DFT results

amorphous In-Ga-Zn oxide (In:Ga:Zn = 2:1:3), O atom (bonded to 1 In, 1 Ga and 1 Zn; 3.40 Å from the defect) at interstitial H (charge +1; as a hydroxyl; nearest metals In at 2.6 Å, Ga at 2.6 Å, In at 2.7 Å, In at 3.1 Å and In at 3.2 Å) by r2SCAN meta-GGA (remark: not checked against measurements; a learned potential made the glass; includes a lasting rearrangement of the glass; without the cell's charged background, about 0.2 eV higher per unit of positive charge; with the core hole its sign may differ) -> O 1s binding energy shift in the initial-state approximation, relative to the O mean in the pristine film 0.29 eV, O 1s BE shift (initial state only, same atom, defective minus pristine) 0.06 eV
amorphous In-Ga-Zn-O (In:Ga:Zn = 1:1:2), O atom (bonded to 3 In and 1 Zn; 3.07 Å from the defect) at interstitial H (charge -1; as H on metal; nearest metals Zn at 1.7 Å, Ga at 1.7 Å, Zn at 2.6 Å, Ga at 3.2 Å and In at 3.3 Å) by r2SCAN meta-GGA (remark: not checked against measurements; a learned potential made the glass; usually not the lowest form at this charge; includes a lasting rearrangement of the glass; without the cell's charged background, about 0.2 eV higher per unit of positive charge; with the core hole its sign may differ) -> O 1s binding energy shift in the initial-state approximation, relative to the O mean in the pristine film -0.05 eV, O 1s BE shift (initial state only, same atom, defective minus pristine) 0.19 eV
amorphous In-Ga oxide (In:Ga = 1:1), O atom (bonded to 2 In and 1 Ga; 1.90 Å from the defect) at interstitial H (charge -1; as a hydroxyl; nearest metals Ga at 2.4 Å, In at 2.5 Å, In at 2.6 Å, Ga at 3.1 Å and In at 3.2 Å) by r2SCAN meta-GGA (remark: not checked against measurements; a learned potential made the glass; metals trap two of the electrons, and in HSE06 such forms are almost never as stable as charge +1; includes a lasting rearrangement of the glass; without the cell's charged background, about 0.2 eV higher per unit of positive charge; with the core hole its sign may differ) -> O 1s binding energy shift in the initial-state approximation, relative to the O mean in the pristine film 0.07 eV, O 1s BE shift (initial state only, same atom, defective minus pristine) -0.14 eV
amorphous phase of InGaZnO4 (3 K/ps quench), O atom (bonded to 2 In and 2 Zn; to 2 In and 1 Zn without the defect; 2.98 Å from the defect) at an O vacancy with one H 3.7 Å away (charge -1; as H on metal; the missing O was bonded to 1 In, 1 Ga and 2 Zn; the metals nearest to the vacant site are Ga at 1.2 Å, Ga at 1.7 Å, Ga at 2.8 Å, Zn at 3.0 Å and In at 3.3 Å) by r2SCAN meta-GGA (remark: not checked against measurements; a learned potential made the glass; it may ionize in a larger cell; metals trap two of the electrons, and in HSE06 such forms are almost never as stable as charge +1; without the cell's charged background, about 0.2 eV higher per unit of positive charge; with the core hole its sign may differ) -> O 1s binding energy shift in the initial-state approximation, relative to the O mean in the pristine film 0.20 eV, O 1s BE shift (initial state only, same atom, defective minus pristine) 0.68 eV
non-crystalline In-Zn oxide of metal composition In:Zn = 1:5, O atom (bonded to 2 In and 2 Zn; 3.40 Å from the defect) at an O vacancy holding one H (charge -1; as H on metal; the missing O was bonded to 2 In and 2 Zn; nearest metals Zn at 1.8 Å, In at 2.3 Å, In at 2.4 Å, Zn at 2.7 Å and Zn at 3.6 Å) by r2SCAN meta-GGA (remark: not checked against measurements; a learned potential made the glass; it may ionize in a larger cell; metals trap two of the electrons, and in HSE06 such forms are almost never as stable as charge +1; without the cell's charged background, about 0.2 eV higher per unit of positive charge; with the core hole its sign may differ) -> O 1s binding energy shift in the initial-state approximation, relative to the O mean in the pristine film -0.27 eV, O 1s BE shift (initial state only, same atom, defective minus pristine) -0.43 eV
non-crystalline Ga-Zn oxide of metal composition Ga:Zn = 1:1, O atom (bonded to 2 Ga and 1 Zn; 2.52 Å from the defect) at interstitial H (charge -1; as H on metal; nearest metals Zn at 1.6 Å, Zn at 1.7 Å, Ga at 3.2 Å, Ga at 3.2 Å and Ga at 3.5 Å) by r2SCAN meta-GGA (remark: not checked against measurements; a learned potential made the glass; usually not the lowest form at this charge; includes a lasting rearrangement of the glass; without the cell's charged background, about 0.2 eV higher per unit of positive charge; with the core hole its sign may differ) -> O 1s binding energy shift in the initial-state approximation, relative to the O mean in the pristine film -0.65 eV, O 1s BE shift (initial state only, same atom, defective minus pristine) -0.12 eV
amorphous In-Ga-Zn-O (In:Ga:Zn = 1:3:2), O atom (neighbours Zn at 1.90 Å (which has 4 O), Ga at 1.91 Å (5 O), In at 2.16 Å (5 O); 2.44 Å from the defect) at interstitial H (charge -1; as H on metal; nearest metals In at 1.9 Å, Ga at 1.9 Å, Zn at 2.0 Å, Ga at 3.1 Å and Ga at 3.3 Å) by r2SCAN meta-GGA (remark: not checked against measurements; a learned potential made the glass; usually not the lowest form at this charge; without the cell's charged background, about 0.2 eV higher per unit of positive charge; with the core hole its sign may differ) -> O 1s binding energy shift in the initial-state approximation, relative to the O mean in the pristine film -0.81 eV, O 1s BE shift (initial state only, same atom, defective minus pristine) -0.82 eV
amorphous In-Ga-Zn-O (In:Ga:Zn = 1:4:1), O atom (bonded to 4 Ga; 3.62 Å from the defect) at interstitial H (charge +1; as a hydroxyl; nearest metals Ga at 2.4 Å, Ga at 2.4 Å, Ga at 2.8 Å, Zn at 3.0 Å and Ga at 3.1 Å) by r2SCAN meta-GGA (remark: not checked against measurements; a learned potential made the glass; without the cell's charged background, about 0.2 eV higher per unit of positive charge; with the core hole its sign may differ) -> O 1s binding energy shift in the initial-state approximation, relative to the O mean in the pristine film 0.52 eV, O 1s BE shift (initial state only, same atom, defective minus pristine) 0.21 eV